Computed values

Compound & Space group & System & Theory & Remark & Result \\
\hline
adsorbate-free GaN(10$\bar{1}$0) & - & etch step *GaF + HF(g) → *GaF-F + H (on 1 N) (HF splitting its H-F bond; once the site has reacted with 1 HF), cell area 0.99 nm² & HSE06-D3(BJ)//r²SCAN+rVV10 & - & calculated gap between the highest occupied and lowest unoccupied levels of the thin slab before reaction, including surface states 2.89 eV; vacuum-aligned HOMO level of the starting slab -6.83 eV; lowest unoccupied orbital energy of the initial slab on the absolute vacuum scale -3.94 eV \\
solid Ru(C9H15O2)3 (C9H15O2 has SMILES CCCCC(C(C)=O)=C(C)[O-]) & - & hypothetical molecular crystal isostructural with its cobalt counterpart, space group P$\bar{1}$, 2 formula units per primitive cell & r²SCAN-D4//rev-vdW-DF2 & the same calculation in rev-vdW-DF2 missed its lab check on differences between like compounds & energy of sublimation in the static-lattice approximation 184.4 kJ/mol; sublimation enthalpy at 298 K from the static energy with a −2RT correction 179.4 kJ/mol; D4 London dispersion contribution to the sublimation energy (no vibrations) 114.7 kJ/mol \\
wurtzite AlN & P63mc & C on Al's site, charge -2, spin 1/2, about Cs symmetry, nucleus: Al with 4 N at 1.86 to 1.90 Å, 2.95 Å from the atom with the most spin, mean of 2 alike & hybrid DFT (HSE06) & this charge is never the stable one & quadrupole coupling constant C$_Q$(²⁷Al) -2.25 MHz; EFG asymmetry parameter η 0.53; spin density integrated over the atom's Voronoi cell 0.011 electrons; net s-electron spin within the atom's projector augmented-wave sphere 0.002 electrons; site-projected net spin of p character (PAW sphere) 0.004 electrons; N$_d$↑ − N$_d$↓ in the atom's PAW sphere 0.002 electrons \\
Si(100)-(2×1):Cl with one Cl per dimer Si atom & - & one impact of a neutral 25 eV Ar atom, incident along the normal, on a line that passes 1.91 Å from Si 1.2 Å below the top and 0.14 Å from Si 2.5 Å below the top, slab at 0 K, at the moment of the greatest force on the projectile & r²SCAN molecular dynamics & the slab is thin for this impact; one trajectory, not a mean & signed depth of the projectile from the uppermost host atom (positive downward) 1.11 Å \\
low-density a-InGaZnO$_4$ model with ρ = 4.75 g·cm⁻³ & - & O atom (bonded to 1 Ga and 2 Zn; 2.62 Å from the defect) at interstitial H (charge -1; as H on metal; nearest metals Zn at 1.6 Å, In at 2.1 Å, Zn at 2.1 Å, Ga at 3.0 Å and In at 3.2 Å) & HSE06 on r²SCAN geometries & such values missed their lab check; a learned potential made the glass; usually not the lowest form at this charge & ¹⁷O NMR quadrupolar coupling parameter C_Q 5.85 MHz \\
interstitial H in amorphous Ga-Zn oxide (Ga:Zn = 1:2) & - & charge +1, as a hydroxyl whose O is bonded to Ga at 1.92 Å, Zn at 2.01 Å, Zn at 2.28 Å, with the next O 1.52 Å from H & DFT (r2SCAN) & a learned potential made the glass; this method's wavenumbers just missed their lab check & ω(O-H), harmonic stretch 2592 cm⁻¹; O–H bond length 1.025 Å; net Bader charge of H 0.62 e \\
wurtzite ZnO & P63mc & C on O's site, in its lowest form at each charge & hybrid DFT (HSE06) & not checked against measurements & (0/1-) acceptor level above the valence band 2.23 eV; pressure derivative of the (0/-1) level position above the valence-band maximum -1 meV/GPa; pressure derivative of the (0/-1) level depth below the conduction-band minimum 17 meV/GPa \\
methylated amorphous SiO$_2$ with 2.8 Si-CH$_3$/nm² and 1.4 OH/nm² (model of SiOCH) & - & reaction O-H* + Ru(EtCp)(dmpd) → O-Ru(EtCp)* + Hdmpd (Ru(EtCp)(dmpd) = (2,4-dimethylpentadienyl)(ethylcyclopentadienyl)ruthenium) at a full inhibitor layer of acetic acid (bound by AcOH + OH* → C2H3O2* + H2O; 0.7 per nm²), supercell area 1.45 nm², p$_{gas}$ = 10 Pa & transition-state theory on r²SCAN+rVV10 & not checked against measurements; one patch of a glass that a learned potential made; the slab may have a lower form; with estimated vibrations & E$_A$ (Arrhenius) for volatile product desorption at 250 °C 1.37 eV; log₁₀ of the Arrhenius prefactor for desorption of the gaseous reaction product, in s⁻¹, at 250 °C 19.7; common logarithm of k$_{des}$ in s⁻¹ for the volatile product at 250 °C 6.6 \\
gaseous CF3CF=CHF & - & name: (Z)-1,2,3,3,3-pentafluoropropene & B2GP-PLYP-D3(BJ)//ωB97X-D3(BJ) & the ion is twisted about the double bond; the ion is at best metastable & adiabatic electron affinity -0.08 eV \\
HCOOH(a) → HCOO(a) + H(a) on the Mo(110) surface with a preadsorbed fluorine density of 7.1 atoms/nm² & - & supercell area of 1.12 nm² & RPBE//rev-vdW-DF2 & not checked against measurements; the layer rearranges into a higher form than its reference, and a lower one may exist & reaction energy with each species adsorbed separately -0.74 eV \\
the reaction Si3H8* → SiH3SiH2SiH2* + H* on Si-terminated MnP-type RhSi(011) (axes b < a < c) & - & - & harmonic transition-state theory on r²SCAN+rVV10//rev-vdW-DF2 & the same calculation in rev-vdW-DF2 missed its lab check on barriers; it probably has a faster way to split; no saddle, as the path falls straight to the products & log₁₀ of the forward rate constant k$_f$ (s⁻¹) at 200 °C 11.1; log₁₀ of the forward rate constant k$_f$ (s⁻¹) at 300 °C 11.5; log₁₀ of the forward rate constant k$_f$ (s⁻¹) at 400 °C 11.8; log10 of the backward rate constant in site⁻¹ s⁻¹ at 300 °C and unit coverages 1.1; log10 of the reactive uptake coefficient per gas-surface collision at T = 300 °C 0.0 \\
single gas-phase pair of neutral Al and In atoms & - & lowest potential curve found, separated-atom asymptote set to zero & scalar-relativistic MP2 & not checked against measurements & interaction energy at a separation of 0.2 Å 11316.5 eV; interaction energy at a separation of 0.25 Å 6961.9 eV; interaction energy at a separation of 0.3 Å 4617.4 eV; interaction energy at a separation of 0.35 Å 3219.1 eV; interaction energy at a separation of 0.4 Å 2277.2 eV; interaction energy at a separation of 0.45 Å 1634.5 eV \\
aqueous cleavage of the Si-B bond of SiH2(OH)-BH3⁻ (a cluster model of boron-doped silicon) by F⁻ & - & explicit solvation by 3 extra waters, 1 molar etchant, direct channel, not via an adduct & DLPNO-CCSD(T)/CBS//B3LYP-D4 plus ωB97M-V/SMD solvation & this method missed its lab check; continuum solvation is poor at so high a charge & Gibbs energy change ΔG for forming the prereaction complex from the separated reactants at 25 °C 25.5 kJ/mol; ΔG‡ of the first step (H transfer) measured from the separated reactants at 25 °C 161.7 kJ/mol; ΔG (separated reactants → intermediate, bond uncleaved, T = 25 °C) 74.3 kJ/mol; Gibbs energy of the second transition state relative to the separated reactants (Si-F forms and Si-B breaks, 25 °C) 92.8 kJ/mol; Gibbs free energy of the product complex relative to the separated reactants at 25 °C -60.1 kJ/mol \\
PSG with a 1:8 P:Si atomic ratio (modeled as Si$_{32}$P$_4$O$_{74}$) & - & reaction Si-O + H2O → Si-OH + H-O of one molecule with one Si-O bond, attack at Si 4-fold coordinated by O, leaving O linked to 1 P and 1 Si with a 130° bond angle, one 1.65 Å bond chosen for low product energy & r²SCAN on r²SCAN+rVV10 geometries & the same calculation in r2SCAN+rVV10 missed its lab check on reaction energies; the glass is a bond-switching model & net reaction energy E$_{rxn}$ (reference: molecule in vacuum and empty glass matrix, negative values favorable) -0.67 eV \\
Li2Sr3 & P42/mnm & r2SCAN structure & DFT (r2SCAN) & the structure isn't fully relaxed & ρ₀λ product along a (constant mean free path approximation) 33.8 ×10⁻¹⁶ Ω m²; product of bulk resistivity and electron mean free path for current along c, with constant mean free path 31.1 ×10⁻¹⁶ Ω m²; resistivity × mean free path (constant MFP, based on direction-averaged conductivity) 32.8 ×10⁻¹⁶ Ω m² \\
hexagonal NbB$_2$ & - & geometry optimized at the r²SCAN level & r²SCAN+SOC + Boltzmann transport with a constant relaxation time & the same calculation in r2SCAN missed its lab check on Hall coefficients for a constant mean free path & 295 K ordinary Hall coeff. (low field, B along a, − for electrons, + for holes) -1.29 ×10⁻¹⁰ m³/C; low-field ordinary Hall coefficient R$_H$ at 295 K for B ∥ c -0.855 ×10⁻¹⁰ m³/C; orientationally averaged weak-field ordinary Hall coefficient at 295 K -1.14 ×10⁻¹⁰ m³/C \\
(111) superlattice composed of the perovskites SrTiO$_3$ and BaTiO$_3$ & - & (m, n) = (1, 1) cation planes, relaxed to stress σ = 0, SG R3m, pc axes a ≤ b ≤ c, single domain, T = 0 K, const. strain & DFT (LDA) & the same calculation in r2SCAN+rVV10 missed its lab check; seems to include a switch that may be irreversible; the cell is polar, so this may be a frozen ferroelectric's response; omits the quantum motion that keeps real SrTiO3 non-polar & cross-plane relative permittivity ε$_r$ between applied fields of ±1 MV/cm 330; polarization induced by 1 MV/cm (normal to the layers, in the stiffer sense) 8.22 μC/cm²; energy density stored at 1 MV/cm (normal to the layers, in the stiffer sense) 3.61 J/cm³; polarization induced by 1 MV/cm (normal to the layers, in the softer sense) 50.03 μC/cm²; energy density stored at 1 MV/cm (normal to the layers, in the softer sense) 3.73 J/cm³ \\
anatase TiO$_2$ & - & substitutional Fe impurity at the Ti site (Fe$_\text{Ti}$), charge-state-specific ground-state geometry & hybrid DFT (HSE06) & the supercell may bias an open shell's anisotropy; not checked against measurements & change in formation energy per unit tensile biaxial strain in the (001) plane for charge state -1 with the Fermi level at the valence band maximum -63 meV/%; strain sensitivity of the charged-state formation energy at the VBM, q = -1, uniaxial tensile stress along [100], signed per unit tensile strain -25 meV/% \\
4H-SiC & P63mc & F on C's site next to N on C's site, in its lowest form at each charge & hybrid DFT (HSE06) & the pair may not be bound; not checked against measurements & V$_{rel}$ (q = +2, E$_F$ = VBM) 1.5 Å3; charge-state +2 relaxation volume, Fermi level pinned to the conduction band edge 2.3 Å3; change in formation energy per unit tensile biaxial strain in the (001) plane for charge state +2 with the Fermi level at the valence band maximum -49 meV/%; strain derivative of the defect formation energy for uniaxial stress along [100] (tensile strain positive), charge state +2, E$_F$ at the VBM, minimum over defect orientations -88 meV/%; max ∂E$_{form}$/∂ε for [100] uniaxial stress, tension positive, maximum taken over orientations, charge state q = +2, ε$_F$ = VBM 103 meV/% \\
gas-phase ion-pair formation e⁻ + WOCl4(PMe3) → WOCl3(PMe3)⁺ + Cl⁻ + e⁻ & - & - & ωB97M-V//ωB97X-D3(BJ) & not checked against measurements & thermochemical reaction threshold ΔE(0 K) 5.99 eV \\
the reaction Ir(EtCp)(CO)2(g) + 1/4 O2(g) → Ir(s) + cyclo[C(CHCH3)CHCHCHCH](g) + 2 CO(g) + 1/2 H2O(g) & - & - & ωB97M(2) with measured sublimation enthalpies & the same calculation in ωB97M-V missed its lab check & change in enthalpy on reaction, ΔH, at 298 K 1.52 eV \\
single H trapped at an O vacancy in amorphous In–Zn–O with an In:Zn cation ratio of 2:1 & - & mean across sites, E$_F$ at CBM, reservoirs ½O$_2$ and ½H$_2$ & DFT (r2SCAN) & a learned potential made the glass; not checked against measurements; some of its traps are shallow in r2SCAN, and may ionise in a larger cell & energy required to form the defect in charge state -1 4.96 eV \\
amorphous 2:1:2 indium-gallium-zinc oxide & - & In atom (neighbours O at 2.11, 2.11, 2.19, 2.21, 2.23 and 2.59 Å; nearest metal Zn at 2.94 Å; 4.19 Å from the defect) at an O vacancy (charge +1; the missing O was bonded to 2 In and 1 Ga; nearest metals In at 1.7 Å, In at 2.1 Å, Ga at 2.1 Å, Ga at 3.2 Å and Zn at 3.4 Å) & LAK on r²SCAN geometries & not checked against measurements; a learned potential made the glass; it may ionize in a larger cell; the isotropic part lacks core polarization; this form is never the stable one in HSE06 & ¹¹⁵In Fermi contact hyperfine coupling 34.0 MHz; smallest-magnitude principal value of the ¹¹⁵In hyperfine tensor 33.4 MHz; ¹¹⁵In A-tensor principal value (middle by absolute value) 33.7 MHz; principal hyperfine parameter A$_{ii}$ of ¹¹⁵In (largest in magnitude) 35.0 MHz \\
amorphous 3:1:1 indium-gallium-zinc oxide & - & O atom (bonded to 4 In; 3.47 Å from the defect) at an O vacancy (charge +2; the missing O was bonded to 2 In and 2 Zn; nearest metals In at 2.0 Å, Zn at 2.3 Å, Zn at 2.3 Å, In at 3.0 Å and Zn at 3.4 Å) & LAK on r²SCAN geometries & such values missed their lab check; a learned potential made the glass; includes a lasting rearrangement of the glass & ¹⁷O NMR quadrupolar coupling parameter C_Q -2.61 MHz \\
a single Zn adatom on W(110) & - & unreacted with the surface & DFT (PBEsol) & the same calculation in r2SCAN+rVV10 missed its lab check & adatom adsorption energy vs. free atom, sign chosen so that positive means bound 1.83 eV \\
Ru(OH)F$_4$ on Ru(0001) & - & - & RPBE//rev-vdW-DF2 & the same calculation in rev-vdW-DF2 missed its lab check & energy of formation from Ru(s), HF(g), H$_2$O(g) and H$_2$(g) 1.18 eV \\
monoclinic (P21/c) Hf0.5Zr0.5O2 with Be on 6.25% of the cation sites and compensating vacancies on 3.12% of the O sites & - & stress-free, one quasi-random Hf15Zr15Be2O62 cell & r²SCAN+rVV10 & not checked against measurements & E − E_Pca2_1 -35.4 meV per formula unit \\
the gas-phase dissociation MoCpMe(CO)3 → MoMe(CO)3 + Cp & - & - & ωB97M-V//ωB97X-D3(BJ) & not checked against measurements & bond dissociation energy at 0 K 4.22 eV \\
reaction of water with SiH$_2$(SiH$_3$)-F (a cluster model for silicon previously etched with a halogen) that breaks the Si-F bond in aqueous solution & - & pure water, 3 explicit water molecules added, via the associative pathway & r²SCAN-D4/SMD//B3LYP-D4 & this method missed its lab check & Gibbs energy of activation at 25 °C taken as the largest increase from the reactants or any preceding minimum 53.5 kJ/mol; per-bond log10 TST rate (rate in s⁻¹) in water alone at T = 25 °C 3.4 \\
reaction of SiF$_3$-OH with H$_3$PO$_4$ in water that breaks the Si-O bond & - & associative attack at 1 molar etchant, with 3 more water molecules included explicitly & PBE0-D3(BJ)/SMD//B3LYP-D4 & this method missed its lab check; the vibrations don't confirm a saddle & Gibbs free energy of the first transition state (Si-O bond formation) relative to the separated reactants at 25 °C 28.1 kJ/mol \\
monoclinic HfO$_2$ & #14 & vacancy-Sn pair (V$_\text{O}$–Sn$_\text{Hf}$), at the O site with 3 Hf neighbors (average distance 2.08 Å), spin moment 0 μB in the +2 charge state and 1 μB in the +1 charge state, with the +2 charge state in a metastable structure & hybrid DFT (HSE06) & one charge is never the lowest (negative U); such values missed their lab check & Franck–Condon relaxation energy in charge state +2 after a vertical transition from charge state +1 1.47 eV; Huang–Rhys S of the final charge state +2 after a vertical transition at the geometry of charge state +1 47; effective phonon energy at charge +2, +2/+1 configuration coordinate 27 meV; Franck–Condon relaxation energy in charge state +1 after a vertical transition from charge state +2 1.45 eV; Huang–Rhys S of the final charge state +1 after a vertical transition at the geometry of charge state +2 47; effective phonon energy at charge +1, +2/+1 configuration coordinate 27 meV \\
2×1-reconstructed Si(001) with rebonded SB steps, otherwise H-terminated & - & reaction Ge2H6(g) → GeH3* + GeH3* (dissociative adsorption; GeH3 goes to the Ge atom and GeH3 to the Si atom) at two neighbouring rebonded atoms at a step's foot (bare Si and bare Ge), 4.73 nm² supercell & rev-vdW-DF2//r²SCAN+rVV10 & not checked against measurements & E$_{ads}$ of the unreacted molecule (negative = bound) -0.80 eV; reaction energy ΔE, separated reactants → product, at the most favorable site found -2.48 eV \\